{"formula": "MgTl2CdF6", "sg": "P4/mmm", "case": "at 12 GPa", "xc": "HSE06", "electron effective mass [m_e]": 0.42}
{"formula": "6R-TaSe2", "case": "+1% uniaxial strain along [11-20]", "xc": "r2SCAN+D3(BJ)", "mean transverse strain [%]": -0.210}